Calculated properties

| Crystal | Symmetry | Case | Theory | Remark | Result |
|---|---|---|---|---|---|
| KNaTa2O6 | R3 | - | PW91 | - | hole conductivity effective mass (directional harmonic mean) 4.231 m₀; mixing enthalpy with respect to R-3 NaTaO₃ and R-3 KTaO₃ 13.85 meV per atom |
| LaLuY₂O₆ | P3m1 | - | revTPSS | - | hole conductivity effective mass (directional harmonic mean) 1.134 m₀ |
| Ca3AsPO8 | R3m | - | DFT-r2SCAN | doubtful | hole conductivity effective mass (directional harmonic mean) 2.451 m₀ |
| SnSiO4 | P21 | - | PW91 | doubtful | hole conductivity effective mass (directional harmonic mean) 5.487 m₀ |
| HfSnS₄ | Imma | - | PW91 | - | hole conductivity effective mass (directional harmonic mean) 0.704 m₀ |
| SiGe₃N₄O₂ | P1 | - | DFT-PBE | doubtful | hole conductivity effective mass (directional harmonic mean) 2.313 m₀ |
| Ba₄Zr₂HfPbO₁₂ | I4/mmm | - | DFT-PBEsol | doubtful | hole conductivity effective mass (directional harmonic mean) 1.437 m₀ |
| LiGaO2 | Pna21 | - | DFT-PBEsol | - | hole conductivity effective mass (directional harmonic mean) 1.107 m₀ |
| InTe | R3m | sheet, 1 layer | DFT-r2SCAN | - | hole conductivity effective mass (directional harmonic mean) 3.077 m₀ |
| Mg₂CdZnO₄ | P4/mmm | - | DFT-PBEsol | doubtful: the gap is so narrow that the bands may be inverted | hole conductivity effective mass (directional harmonic mean) 0.655 m₀ |
| K₅NaAu₂O₂ | I4/mmm | - | DFT-r2SCAN | doubtful | hole conductivity effective mass (directional harmonic mean) 1.560 m₀ |
| Rb₂Sn₄Cl₅Br₅ | Cm | - | DFT-PBE | doubtful | hole conductivity effective mass (directional harmonic mean) 2.429 m₀ |
| K₂ReI₄Cl₂ | I4/mmm | - | AM05 | doubtful | hole conductivity effective mass (directional harmonic mean) 1.744 m₀ |
| Cu₂WS₂Se₂ | Fmm2 | 2D form, 2L | rev-vdW-DF2 | - | hole conductivity effective mass (directional harmonic mean) 0.586 m₀ |
| Ti₃Pt₃Ge₂Si | P3m1 | - | DFT-PBE | - | hole conductivity effective mass (directional harmonic mean) 0.688 m₀; shear modulus (VRH average) 61.93 GPa; Young's modulus (Voigt–Reuss–Hill average) 164.1 GPa; elastic tensor component C11 252.0 GPa; elastic tensor component C12 115.4 GPa |
| Bi2InSbS2Te4 | Pm | sheet, 1 layer | PBE+D3(BJ) | - | hole conductivity effective mass (directional harmonic mean) 0.721 m₀ |
| Al₂Ga₂NAs₃ | C2 | - | DFT-r2SCAN | - | hole conductivity effective mass (directional harmonic mean) 0.200 m₀ |
| La₂YNbO₇ | Ama2 | - | DFT-PBEsol | - | hole conductivity effective mass (directional harmonic mean) 1.727 m₀ |
| Na₆AuCuO₄ | Cmmm | - | WC | doubtful | hole conductivity effective mass (directional harmonic mean) 6.022 m₀ |
| SrCaHfGeO₆ | F-43m | - | DFT-r2SCAN | doubtful | hole conductivity effective mass (directional harmonic mean) 1.184 m₀ |
| Sn₂Ge₆S₃Se₅ | Pm | 2D form, 2L | DFT (LDA) | - | hole conductivity effective mass (directional harmonic mean) 0.266 m₀ |
| AlInS3 | R3c | - | DFT-PBEsol | - | hole conductivity effective mass (directional harmonic mean) 0.652 m₀; shear modulus (VRH average) 39.38 GPa; Young's modulus (Voigt–Reuss–Hill average) 102.8 GPa; maximum zone-centre vibrational frequency of the computational cell 366.2 cm-1; mixing enthalpy with respect to R-3c Al₂S₃ and R-3c In₂S₃ 23.15 meV per atom; VRH Poisson's ratio 0.306 |
| La₂ScAlO₆ | R-3 | - | optB88-vdW | - | hole conductivity effective mass (directional harmonic mean) 1.032 m₀ |
| CdFeCoSb₂P₆O₂₄ | R3 | - | PBE+U | - | hole conductivity effective mass (directional harmonic mean) 4.931 m₀; highest spin magnetic moment among all atomic sites 4.210 μ_B |
| HfPtS₄ | P2/m | 2D form, 3L | LDA (VWN) | doubtful: the cells may differ in a second way, such as a distortion that only some of them made, so their differences needn't come from the stated change | hole conductivity effective mass (directional harmonic mean) 0.773 m₀ |
| Ga₄AlAs₅ | Cm | - | DFT (LDA) | - | hole conductivity effective mass (directional harmonic mean) 0.107 m₀ |
| NaSrPbLaTi₄O₁₂ | P-42m | - | r2SCAN+rVV10 | - | hole conductivity effective mass (directional harmonic mean) 0.933 m₀; maximum zone-centre vibrational frequency of the computational cell 837.1 cm-1 |
| Mo₂S₃Se | Pm | 2D form, 1 monolayer | DFT-r2SCAN | doubtful | hole conductivity effective mass (directional harmonic mean) 3.149 m₀ |
| Al₄In₂P₃As₃ | Cm | - | DFT-PBE | - | hole conductivity effective mass (directional harmonic mean) 0.225 m₀; mixing enthalpy with respect to Cm In₂PAs and Cm Al₂PAs 17.17 meV per atom |
| Al₄SbP₃ | P-43m | - | DFT-PBEsol | - | hole conductivity effective mass (directional harmonic mean) 0.278 m₀; maximum zone-centre vibrational frequency of the computational cell 405.1 cm-1; mixing enthalpy with respect to F-43m AlSb and F-43m AlP 56.19 meV per atom |
| Cu₂InAlO₄ | P-3m1 | - | PBEsol+U | doubtful | hole conductivity effective mass (directional harmonic mean) 2.381 m₀ |
| ZrSiN₂O | Cc | - | DFT-PBEsol | doubtful | hole conductivity effective mass (directional harmonic mean) 1.897 m₀ |